First-principles data

Compound  Symmetry  Case  Functional  Result
RhIr6Ti  #225  gold incorporated on the rhodium sublattice, 1 in 4  r2SCAN  density of states within about 0.4 eV of the Fermi level 0.826 states/eV per atom
Mo2TaC2  #127  -  HSE06  density of states within about 0.4 eV of the Fermi level 0.451 states/eV per atom
Ga2InSb3  #5  mercury incorporated on the indium sublattice, 1 in 6  BEEF-vdW  density of states within about 0.4 eV of the Fermi level 0.390 states/eV per atom
BiPtHf6  #200  palladium incorporated on the platinum sublattice, 1 in 4  r2SCAN  density of states within about 0.4 eV of the Fermi level 0.790 states/eV per atom
Nb2ScMgN4  #10  neutral scandium-on-magnesium antisite, 32-atom cell  r2SCAN  density of states within about 0.4 eV of the Fermi level 0.307 states/eV per atom
AlCrTiC  #187  neutral aluminum vacancy (next to 6 Al and 6 Cr), 32-atom cell  PBEsol  density of states within about 0.4 eV of the Fermi level 0.660 states/eV per atom; net spin moment of the cell 0.028 μB; largest spin moment on one atom 0.129 μB
Mn2Fe2PtNi11  P2/m  Ru substituting for Fe, 1 in 4  PBEsol  density of states within about 0.4 eV of the Fermi level 0.990 states/eV per atom; spin polarisation near the Fermi level -13.27 %; net spin moment of the cell 37.18 μB; largest spin moment on one atom 3.292 μB
Ga4Au3Sr2Sb  #21  indium incorporated on the gallium sublattice (site 1 of 3), 1 in 12  HSE06  density of states within about 0.4 eV of the Fermi level 0.327 states/eV per atom
L21 AlCo2Ti  -  copper incorporated on the titanium sublattice, 12.5% Cu  LDA  density of states within about 0.4 eV of the Fermi level 0.727 states/eV per atom; spin polarisation near the Fermi level 14.25 %; net spin moment of the cell 4.12 μB; largest spin moment on one atom 0.320 μB
Ni4Ta5P4  #2  -  OFR2  density of states within about 0.4 eV of the Fermi level 0.402 states/eV per atom
Al3Pt2Ru2Ti  #99  nickel incorporated on the ruthenium sublattice (next to 4 Al, 1 Pt, 5 Ru and 4 Ti), 1 in 8  r2SCAN  density of states within about 0.4 eV of the Fermi level 0.340 states/eV per atom
Nb2Mo3S7Se3  Cm  -  r2SCAN  density of states within about 0.4 eV of the Fermi level 0.240 states/eV per atom